According to r2SCAN+rVV10//rev-vdW-DF2, the O-transfer step from adsorbed MoO$_{2}$F$_{2}$ to the Mo(110) surface, MoO$_{2}$F$_{2}$* → MoOF$_{2}$* + O* (remark: this method puts whole depositions too far uphill) has a reaction energy (each species adsorbed separately) of -0.44 eV.
According to ωB97M-V//ωB97X-D3(BJ), the encounter complex in the gas-phase silyl-transfer reaction between InF$_{3}$ and Si$_{2}$H$_{6}$ yielding In(SiH$_{3}$)F$_{2}$ and SiH$_{3}$F (singlet) (remark: not checked against measurements) has an enthalpy at 298 K relative to the separated reactants of -39.5 kJ/mol.
According to DD-r2SCAN, a vacancy of Be in wurtzite BeO (space group P63mc) (in its lowest form at each charge) (remark: not checked against measurements) has a relaxation volume (charge 0) of 3.1 Å³, a slope of the formation energy with tensile biaxial strain in the (001) plane (charge 0) of -98 meV/%, a slope of the formation energy with tensile strain under uniaxial stress along [100] (charge 0, minimum over orientations) of -64 meV/% and a slope of the formation energy with tensile strain under uniaxial stress along [100] (charge 0, maximum over orientations) of -23 meV/%.
According to rev-vdW-DF2, a 5-atom Co cluster on Si(111), with one CH3 on each top Si atom (lowest form found, unreacted with the surface) (remark: the same calculation in r2SCAN+rVV10 missed its lab check; may include a change of the surface itself; an atom lies within the surface; rests on an intact structure that is metastable against reacting with the surface) has an energy per atom relative to the bulk metal of 2.03 eV, a binding energy per atom against free atoms (positive if bound) of 3.14 eV and an energy to split into adsorbed clusters of 3 and 2 atoms of -3.22 eV.
At the RPBE//r2SCAN+rVV10 level, the reaction Ti* + 4 F* + 2 Hacac(g) → Ti vacancy + TiF2(acac)2(g) + 2 HF(g) at a top Ti atom (originally bonded to 4 O and 2 F) on (101) facet of anatase TiO$_{2}$, fluorinated with 10.3 F per nm² (1.16 nm² cell) (remark: r2SCAN+rVV10 missed its lab check on which materials etch) shows an overall reaction energy per atom removed of 1.88 eV.
At the HSE06 (partly with r2SCAN force constants) + T-matrix and Boltzmann transport level, interstitial Al in beta-Si3N4 (space group P63/m) (charge +3, no free-carrier scattering, averaged over directions) (remark: the same calculation in r2SCAN missed its lab check on dopants that give free carriers; the defect's scattering is probably a little low; this method makes the pure crystal's conductivity far too high) shows a lattice thermal conductivity at 300 K (1e17 defects/cm³) of 204 W/(m K), a lattice thermal conductivity at 300 K (1e18 defects/cm³) of 201 W/(m K), a lattice thermal conductivity at 300 K (1e19 defects/cm³) of 182 W/(m K), a lattice thermal conductivity at 300 K (1e20 defects/cm³) of 114 W/(m K) and a lattice thermal conductivity at 300 K (1e21 defects/cm³) of 46.6 W/(m K).
According to HISS, near-interface V_Si in a SiO$_{2}$/Si$_{0.75}$Ge$_{0.25}$(001) stack (Si$_{0.75}$Ge$_{0.25}$ strained to Si) (8.9 Å into the Si0.75Ge0.25 from interface 2, at a site bonded to 1 Ge + 3 Si, Fermi level at the VBM of Si0.75Ge0.25, against Si) (remark: one site in one model; not converged with the cell's size; not checked against measurements) has a formation energy (charge +1) of 4.19 eV.
According to rev-vdW-DF2//r2SCAN+rVV10, the ligand transfer F* + SOCl2 → Cl* + SOFCl, which hands Cl to a top Si atom (originally bonded to 3 O and 1 F) on α-cristobalite SiO2(101) with 4.9 F per nm² (1.63 nm² cell) (remark: not checked against measurements) has an adsorption energy before reaction (negative if bound) of -0.28 eV, a reaction energy (from the separated reactants to the separated products) of 0.50 eV, a reaction energy (from the separated reactants to the adsorbed products, before desorption) of 0.34 eV and a desorption energy of the gaseous product of 0.15 eV.